DFT results

transition-state theory on optB88-vdW//r2SCAN+rVV10 (no better than guessing on published processes) predicts that the initial uptake of dicarbonyl(methylcyclopentadienyl)(nitrosyl)molybdenum with no inhibitor on bare Mo(110) vs. a-SiO<sub>2</sub> (4.1 OH/nm²) (P<sub>prec</sub> = 10 Pa) (remark: r2SCAN+rVV10 missed its lab check on sticking probabilities; first steps on ideal surfaces, not a film's selectivity; one patch of a glass that a learned potential made; the slab has a lower form; this approach missed its lab check on selectivity; uptake on Mo(110) may be too high) has a log10(R_Mo(110)/R_SiO<sub>2</sub>) for uptake at 250 °C of 9.9 and a log10(R_Mo(110)/R_SiO<sub>2</sub>) for uptake at 350 °C of 9.1.